Simulation summary

Calculations on the gas-phase reaction PtMe2(PMe3)2 → PtMe(PMe3)2 + Me with PBE0-D3(BJ) yield a r(Pt-C), leaving ligand, reactant geometry of 2.095 Å, an overall Wiberg-Mayer bond order between the leaving ligand and the rest of the complex of 0.57, a relaxed force constant of the bond that breaks of 215 N/m, an atoms-in-molecules (AIM) charge on the leaving ligand in the reactant of -0.30 e and an electronic dissociation energy to unrelaxed fragments of 341 kJ mol⁻¹.